Within RPBE + transition-state theory with a kT/h prefactor, a Si dangling bond back-bonded to three O atoms near the interface of SiO2 on the polar (0001) and (000-1) faces of 4H-SiC (4.6 Å into the amorphous SiO2 from interface 1, the Si face, (0001), of 4H-SiC against SiO2, total charge 0, reaction: Si-H → bare Si + H on a nearby anion) (remark: one path at one site in one model; the same calculation in HSE06 missed its lab check) is found to have a lg(kf/s⁻¹), ZPE-corrected, at 125 °C of -28.4, a lg(kf/s⁻¹), ZPE-corrected, at 400 °C of -11.3, a log10 kr (s⁻¹, ZPE-corrected, T = 125 °C) of -2.6 and a log10 kr (s⁻¹, ZPE-corrected, T = 400 °C) of 4.0.